Simulation summary

1. a-In–Ga–Zn–O with cation ratio In:Ga:Zn = 1:1:2, O atom (bonded to 2 In, 1 Ga and 1 Zn at 1.94 to 2.23 Å), defect-free, quenched sample 2: HSE06 on r2SCAN geometries (remark: such values missed their lab check; a learned potential made the glass) C_Q(¹⁷O) 3.32 MHz
2. a-In–Ga–Zn–O with cation ratio In:Ga:Zn = 4:1:1, O atom (bonded to 3 In and 1 Zn; 3.30 Å from the defect) at an O vacancy (charge +2; the missing O was bonded to 3 In and 1 Ga; nearest metals Ga at 1.6 Å, In at 2.1 Å, In at 2.5 Å, In at 2.8 Å and In at 3.3 Å): r2SCAN (remark: such values missed their lab check; a learned potential made the glass) C_Q(¹⁷O) 2.09 MHz, ηQ 0.78
3. amorphous In-Ga-Zn oxide (In:Ga:Zn = 4:2:3), O atom (bonded to 1 In, 1 Ga and 1 Zn; 3.49 Å from the defect) at interstitial H (charge -1; as H on metal; nearest metals In at 1.8 Å, Zn at 1.8 Å, Ga at 2.8 Å, In at 2.9 Å and Zn at 3.0 Å): r2SCAN (remark: such values missed their lab check; a learned potential made the glass; usually not the lowest form at this charge) C_Q(¹⁷O) 5.35 MHz, ηQ 0.81
4. Ga₂O₃ in the amorphous phase, O atom (bonded to 4 Ga; 3.50 Å from the defect) at an O vacancy (charge +2; the missing O was bonded to 3 Ga; nearest metals Ga at 2.1 Å, Ga at 2.4 Å, Ga at 3.0 Å, Ga at 3.2 Å and Ga at 3.5 Å): HSE06 on r2SCAN geometries (remark: such values missed their lab check; a learned potential made the glass; the structure isn't a minimum in HSE06; includes a lasting rearrangement of the glass) C_Q(¹⁷O) 2.84 MHz
5. low-density non-crystalline InGaZnO₄ (mass density 4.75 g/cm³), O atom (bonded to 1 Ga and 2 Zn; 3.56 Å from the defect) at an O vacancy (charge +2; the missing O was bonded to 1 In and 3 Zn; nearest metals In at 2.0 Å, Zn at 2.0 Å, Zn at 2.3 Å, Zn at 3.1 Å and Zn at 3.2 Å): HSE06 on r2SCAN geometries (remark: such values missed their lab check; a learned potential made the glass) C_Q(¹⁷O) 4.82 MHz
6. a-In–Ga–Zn–O with cation ratio In:Ga:Zn = 3:1:1, O atom (bonded to 2 In and 1 Ga; 2.99 Å from the defect) at an O vacancy (charge +2; the missing O was bonded to 2 In and 2 Zn; nearest metals In at 2.2 Å, In at 2.3 Å, Zn at 2.4 Å, Zn at 2.8 Å and Zn at 3.0 Å): r2SCAN (remark: such values missed their lab check; a learned potential made the glass) C_Q(¹⁷O) 2.79 MHz, ηQ 0.69
7. a-Ga-Zn-O (cation ratio Ga:Zn = 1:1), O atom (bonded to 1 Ga and 2 Zn; to 2 Ga and 1 Zn without the defect; 3.40 Å from the defect) at an O vacancy (charge +2; the missing O was bonded to 1 Ga and 3 Zn; nearest metals Ga at 2.1 Å, Zn at 2.2 Å, Zn at 2.2 Å, Zn at 2.2 Å and Ga at 3.0 Å): r2SCAN (remark: such values missed their lab check; a learned potential made the glass; includes a lasting rearrangement of the glass) C_Q(¹⁷O) 4.58 MHz, ηQ 0.72
8. amorphous In-Ga oxide (In:Ga = 3:1), O atom (bonded to 1 In and 2 Ga; 3.18 Å from the defect) at interstitial H (charge +1; as a hydroxyl; nearest metals Ga at 2.4 Å, In at 2.5 Å, Ga at 2.5 Å, In at 2.6 Å and In at 3.3 Å): LAK on r2SCAN geometries (remark: such values missed their lab check; a learned potential made the glass) C_Q(¹⁷O) 4.83 MHz
9. a-In–Ga–Zn–O with cation ratio In:Ga:Zn = 1:1:4, O atom (bonded to 2 Ga and 1 Zn; 1.94 Å from the defect) at an O vacancy (charge +2; the missing O was bonded to 1 In, 1 Ga and 2 Zn; nearest metals Ga at 2.0 Å, Zn at 2.1 Å, Zn at 2.6 Å, In at 2.7 Å and Zn at 3.2 Å): LAK on r2SCAN geometries (remark: such values missed their lab check; a learned potential made the glass; includes a lasting rearrangement of the glass) C_Q(¹⁷O) 6.09 MHz
10. a-In–Ga–Zn–O with cation ratio In:Ga:Zn = 5:1:3, O atom (bonded to 4 In at 2.09 to 2.26 Å), defect-free, quenched sample 1: r2SCAN (remark: such values missed their lab check; a learned potential made the glass) C_Q(¹⁷O) -2.17 MHz, ηQ 0.51
11. a-In–Ga–Zn–O with cation ratio In:Ga:Zn = 1:3:2, O atom (bonded to 1 In and 3 Zn; 3.32 Å from the defect) at an O vacancy holding one H (charge +1; as H on metal; the missing O was bonded to 2 In, 1 Ga and 1 Zn; nearest metals Ga at 1.7 Å, In at 2.1 Å, In at 2.6 Å, Zn at 2.6 Å and Ga at 3.7 Å): HSE06 on r2SCAN geometries (remark: such values missed their lab check; a learned potential made the glass) C_Q(¹⁷O) -2.93 MHz
12. a-In-Zn-O (cation ratio In:Zn = 2:1), O atom (bonded to 2 In and 1 Zn at 1.91 to 2.12 Å), defect-free, quenched sample 1: LAK on r2SCAN geometries (remark: such values missed their lab check; a learned potential made the glass) C_Q(¹⁷O) 4.19 MHz
13. a-In-Zn-O (cation ratio In:Zn = 1:3), O atom (bonded to 4 Zn; to 1 In and 3 Zn without the defect; 3.88 Å from the defect) at an O vacancy (charge +2; the missing O was bonded to 1 In and 3 Zn; nearest metals Zn at 2.0 Å, Zn at 2.3 Å, In at 2.6 Å, Zn at 2.7 Å and Zn at 3.3 Å): LAK on r2SCAN geometries (remark: such values missed their lab check; a learned potential made the glass) C_Q(¹⁷O) -2.92 MHz
14. a-In-Zn-O (cation ratio In:Zn = 1:1), O atom (bonded to 1 In and 3 Zn at 1.88 to 2.34 Å), defect-free, quenched sample 2: HSE06 on r2SCAN geometries (remark: such values missed their lab check; a learned potential made the glass) C_Q(¹⁷O) -1.63 MHz
15. a-Ga-Zn-O (cation ratio Ga:Zn = 2:1), O atom (bonded to 1 Ga and 2 Zn at 1.85 to 1.92 Å), defect-free, quenched sample 1: r2SCAN (remark: such values missed their lab check; a learned potential made the glass) C_Q(¹⁷O) 4.59 MHz, ηQ 0.48
16. a-In–Ga–Zn–O with cation ratio In:Ga:Zn = 10:1:1, O atom (bonded to 3 In at 2.01 to 2.10 Å), defect-free, quenched sample 2: HSE06 on r2SCAN geometries (remark: such values missed their lab check; a learned potential made the glass) C_Q(¹⁷O) 5.38 MHz
17. amorphous In-Zn oxide (In:Zn = 1:2), O atom (bonded to 1 In and 3 Zn; 3.81 Å from the defect) at interstitial H (charge +1; as a hydroxyl; nearest metals Zn at 2.5 Å, Zn at 2.6 Å, In at 2.6 Å, In at 2.6 Å and Zn at 2.8 Å): LAK on r2SCAN geometries (remark: such values missed their lab check; a learned potential made the glass) C_Q(¹⁷O) -1.85 MHz
18. amorphous In-Ga-Zn oxide (In:Ga:Zn = 3:2:1), O atom (bonded to 1 In and 2 Ga at 1.82 to 2.22 Å), defect-free, quenched sample 2: HSE06 on r2SCAN geometries (remark: such values missed their lab check; a learned potential made the glass) C_Q(¹⁷O) 5.69 MHz
19. a-In–Ga–Zn–O with cation ratio In:Ga:Zn = 2:3:1, O atom (bonded to 3 Ga and 1 Zn at 1.85 to 2.22 Å), defect-free, quenched sample 1: HSE06 on r2SCAN geometries (remark: such values missed their lab check; a learned potential made the glass) C_Q(¹⁷O) 3.44 MHz
20. a-In–Ga–Zn–O with cation ratio In:Ga:Zn = 1:4:1, O atom (bonded to 1 In and 2 Ga; 3.29 Å from the defect) at an O vacancy holding one H (charge -1; as H on metal; the missing O was bonded to 1 In and 2 Ga; nearest metals Ga at 1.7 Å, In at 1.8 Å, Ga at 2.3 Å, Ga at 3.2 Å and Ga at 3.3 Å): LAK on r2SCAN geometries (remark: such values missed their lab check; a learned potential made the glass; metals trap two of the electrons, and in HSE06 such forms are almost never as stable as charge +1) C_Q(¹⁷O) 4.58 MHz
21. a-In–Ga–Zn–O with cation ratio In:Ga:Zn = 1:2:1, O atom (bonded to 1 In, 1 Ga and 1 Zn; 2.99 Å from the defect) at interstitial H (charge +1; as a hydroxyl; nearest metals Ga at 2.4 Å, Ga at 2.4 Å, Ga at 2.7 Å, Ga at 2.8 Å and Ga at 3.2 Å): LAK on r2SCAN geometries (remark: such values missed their lab check; a learned potential made the glass; includes a lasting rearrangement of the glass) C_Q(¹⁷O) 5.26 MHz
22. a-In-Ga-O (cation ratio In:Ga = 2:1), O atom (bonded to 2 In and 2 Ga; 2.71 Å from the defect) at an O vacancy (charge 0; the missing O was bonded to 1 In and 2 Ga; nearest metals Ga at 2.0 Å, In at 2.1 Å, Ga at 2.3 Å, In at 2.4 Å and In at 3.2 Å): LAK on r2SCAN geometries (remark: such values missed their lab check; a learned potential made the glass) C_Q(¹⁷O) 3.53 MHz
23. a-In–Ga–Zn–O with cation ratio In:Ga:Zn = 2:1:1, O atom (bonded to 3 In; 3.10 Å from the defect) at an O vacancy (charge +2; the missing O was bonded to 2 In and 1 Zn; nearest metals In at 2.5 Å, In at 2.5 Å, Zn at 2.6 Å, Ga at 2.7 Å and Ga at 3.4 Å): LAK on r2SCAN geometries (remark: such values missed their lab check; a learned potential made the glass) C_Q(¹⁷O) 4.34 MHz
24. a-In-Ga-O (cation ratio In:Ga = 1:5), O atom (bonded to 3 Ga; 3.42 Å from the defect) at interstitial H (charge -1; as a hydroxyl; nearest metals Ga at 2.6 Å, Ga at 2.6 Å, Ga at 2.7 Å, Ga at 2.8 Å and Ga at 2.8 Å): LAK on r2SCAN geometries (remark: such values missed their lab check; a learned potential made the glass; metals trap two of the electrons, and in HSE06 such forms are almost never as stable as charge +1; includes a lasting rearrangement of the glass) C_Q(¹⁷O) 4.31 MHz